Simulation summary

## protolytic elimination of HCl from SiHCl3 + (CH3)3CNH2 to form SiHCl2NHC(CH3)3 in the gas phase
ωB97X-D3(BJ) results
ΔS‡(298 K, 1 bar) relative to separated reactants on the singlet surface: -182.4 J/(mol K)
vibrational zero-point component of Δ‡H on the singlet PES referenced to the separated reactants: 3.1 kJ mol⁻¹

## amorphous In-Zn-O with In:Zn = 1:2, Zn atom (bonded to 4 O; 3.92 Å from the defect) at an O vacancy holding two H (charge +2; as one H on metal and a hydroxyl; the missing O was bonded to 2 In and 1 Zn; nearest metals Zn at 1.9 Å, In at 2.0 Å, In at 2.0 Å, In at 3.2 Å and Zn at 3.9 Å)
LAK on r2SCAN geometries results
remark: such values missed their lab check; a learned potential made the glass
C_Q (e²qQ/h) of ⁶⁷Zn: 22.7 MHz

## InAlP2 (P-4m2) with Si on 3.12% of the Al sites (3.4×10²⁰ cm⁻³), ordered alloy, periodic array of neutral dopants, at the undoped r2SCAN lattice, no spin-orbit coupling
LAK on r2SCAN geometries results
remark: not checked against measurements
number of free electrons per dopant atom: 1

## silicon-I, Sn(Si)–Ni(i) pair, charge +1, spin 1/2, about Cs symmetry, nucleus: Si with 3 Si at 2.34 to 2.36 Å, 1 Ni at 2.38 Å and 1 Sn at 2.66 Å, 2.38 Å from the atom with the most spin, mean of 2 alike
DD-PBE0 on HSE06 geometries results
remark: sensitive to the k-mesh
spin density integrated over the atom's Voronoi cell: 0.034 electrons

## amorphous In-Ga-Zn oxide (In:Ga:Zn = 1:1:4), O atom (bonded to 2 In and 2 Zn at 2.01 to 2.15 Å), defect-free, quenched sample 5
r2SCAN results
remark: such values missed their lab check; a learned potential made the glass
¹⁷O QCC (C_Q): 1.85 MHz
η (EFG): 0.77

## hydroxylated monoclinic HfO2(-111), 2.3 terminal and 2.3 bridging OH groups per square nanometre, recoil ejection of H from the surface, kick along the outward normal to the H atom, which has 1 H-O bond to the surface and is outermost, 1.31 nm² cell at 0 K
r2SCAN+rVV10 on r2SCAN geometries results
remark: not checked against measurements
unrelaxed removal energy of neutral H (all atoms fixed): 5.07 eV

## w-aluminum nitride, Hf(Al)–Li(Al) pair, charge +1, spin 1, about Cs symmetry, nucleus: Al with 4 N at 1.87 to 1.89 Å, 1.89 Å from the atom with the most spin, mean of 2 alike, the lower in isotropic coupling's size of 2 such
PBEsol on HSE06 geometries results
remark: the isotropic part lacks core polarization
²⁷Al isotropic hyperfine coupling constant: -11.0 MHz
²⁷Al anisotropic hyperfine constant b (A∥ = a + 2b): 0.49 MHz

## gaseous Dy2C20Cl2H20 in the saturated vapor over solid Dy(C5H5)2Cl, chain structure, space group P212121, 4 formula units per primitive cell
PBE0-D4//rev-vdW-DF2 results
remark: the same calculation in rev-vdW-DF2 missed its lab check on differences between like compounds; melting and decomposition are ignored; this method overstates metal-organics' vapor pressures, on average over tenfold; a very soft mode may overstate the entropy and pressure
mole fraction at T(P_vap = 1 Torr): 1

## (101) surface of α-cristobalite SiO2 with 4.9 Q³ silanols/nm², band of the O-C stretch of CH3 bonded to O (the 3rd highest in wavenumber of 3 such; one mode per cell) at the reacting site after the step O-H* + Hf(OMe)4 → O-Hf(OMe)3* + MeOH, 1.6 nm² cell
rev-vdW-DF2 results
remark: such values missed their lab check in r2SCAN+rVV10; the product may have lower forms
harmonic frequency: 1032 cm⁻¹

## pristine MgO(100) surface, reaction Mg(OiPr)* + iPrOH(g) → Mg(OiPr)2* + H* (on O) at a top Mg atom (originally bonded to 5 O), 1.41 nm² cell
ωB97M-V//r2SCAN+rVV10 results
remark: not checked against measurements; a state may be metastable
reaction energy of the ligand's uptake: -1.65 eV

## single Ru adatom at a triangular-microfacet step edge (B step) on the (111) face of Ag
r2SCAN+rVV10 results
remark: this method missed its lab check on metal adatoms; the adatom is metastable, as it's lower once it enters or rearranges the surface
adsorption energy at the base of the step, with respect to an isolated atom (negative means binding): -3.587 eV

## RhI(PF3)2···SiH2ClI product complex formed by gas-phase ligand exchange between RhCl(PF3)2 and SiH2I2, singlet
r2SCAN-D4//ωB97X-D3(BJ) results
remark: not checked against measurements
H − H(separated reactants) at 298 K: -149.9 kJ mol⁻¹

## amorphous In-Ga-Zn oxide (In:Ga:Zn = 1:2:1), H atom (neighbours Ga at 1.66 Å (which has 4 O), Zn at 1.78 Å (3 O); nearest O at 2.89 and 2.92 Å) at an O vacancy holding one H (charge +1; as H on metal; the missing O was bonded to 1 In, 1 Ga and 1 Zn; nearest metals Zn at 2.0 Å, Ga at 2.0 Å, In at 2.9 Å, Ga at 3.1 Å and Ga at 3.2 Å)
HSE06 on r2SCAN geometries results
remark: such values missed their lab check, which had only other elements; a learned potential made the glass
C_Q (e²qQ/h) of ²H: 0.069 MHz
η (EFG): 0.28

## gas-phase reaction of Ta(CH3)3Cl2 with CH3C(O)OH to form Ta(CH3C(O)O)(CH3)2Cl2 by proton transfer and CH4 elimination
transition-state theory with Eckart tunneling on ωB97M-V//ωB97X-D3(BJ) results
remark: this method missed its lab check on rates
log10 of the per-collision reaction probability at 100 °C in the high-pressure limit: -6.9
log10 of the per-collision reaction probability at 200 °C in the high-pressure limit: -6.8
log10 of the per-collision reaction probability at 300 °C in the high-pressure limit: -6.7
log10 of the per-collision reaction probability at 400 °C in the high-pressure limit: -6.7

## an O vacancy holding one H in amorphous In2O3 (in cells of 150 atoms), 7 sampled sites that can trap electrons, Fermi level at the conduction band minimum
HSE06 results
remark: a learned potential made the glass; not checked against measurements
fraction of sites where charge state +1 has the lowest formation energy: 100 %

## pristine β-Si3N4(0001), C atom (bonded to 2 F and 2 C; C-F 1.31 to 1.42 Å, C-C 1.57 Å) of intact adsorbed octafluorocyclobutane, coverage 0.67 per nm²
HSE06 ΔSCF on r2SCAN+rVV10 geometries results
remark: not checked against measurements; the surface is metastable, as it has a lower form; at best metastable, as a reacted form is lower; less sure, as electrons probably drifted into a level that the hole pulls down
core-level C 1s binding-energy shift (relative to C bonded to 2 F and 2 C in gaseous C4F8): -0.23 eV